When a surface Ru atom (bonded to 6 Al and 4 Ru, and to 2 C and Ru of the adsorbate; 0.3 Å above the adsorbate-free surface's top heavy atom; one of 2 alike) beside intact adsorbed (2,4-dimethylpentadienyl)(ethylcyclopentadienyl)ruthenium on bare RuAl(110) (coverage 1.00 per nm²) is calculated with r2SCAN+rVV10 (remark: partly dissociated, with a bond stretched by over 18%), the surface–adsorbate Ru–Ru bond distance is 2.76 Å.